Calculations on the H2O + bare TiN(111) (Ti-terminated) system (non-dissociative adsorption, θ = 1.08 nm⁻²) with vdW-DF2 (remark: at best metastable, as a reacted form is lower in r2SCAN+rVV10) yield a shortest O-Ti bond length between adsorbate and surface of 2.25 Å.
Calculations on acetic acid adsorbed on fluorinated anatase TiO2(101), with 5.2 terminal F and 5.2 bridging F per nm² (non-dissociative adsorption, θ = 0.86 nm⁻²) with r²SCAN+rVV10 yield a shortest O-Ti bond length between adsorbate and surface of 2.14 Å, a shortest donor-H-to-acceptor distance in O-H···F hydrogen bonds from the adsorbate of 1.67 Å, a largest C-O bond length change, adsorbed minus free molecule of -0.049 Å, a largest O-H bond length change, adsorbed minus free molecule of 0.016 Å and a largest-magnitude change in C-C bond length on adsorption (signed) of -0.015 Å.
Calculations on SiI3OCH(CH3)2/C54-TiSi2(131) (Si/Ti-terminated, axis convention a < b < c) with rev-vdW-DF2 (remark: an adsorbate has partly split; some starts fell apart, so it may be short-lived) yield a minimum adsorbate–surface O–Ti distance of 2.07 Å, a minimum adsorbate–surface Si–Ti distance of 2.78 Å, a minimum adsorbate–surface I–Si distance of 2.87 Å, a minimum adsorbate–surface I–Ti distance of 2.71 Å, a C-C bond length of the adsorbed species of 1.51 Å and a d_C–O of the adsorbed species of 1.50 Å.
With rev-vdW-DF2, we obtain for H2O adsorbed on the clean Ti(0001) surface (non-dissociative adsorption, θ = 0.84 nm⁻²) (remark: the program warned about an electronic state; at best metastable, as a reacted form is lower in r2SCAN+rVV10) a shortest O-Ti bond length between adsorbate and surface of 2.15 Å.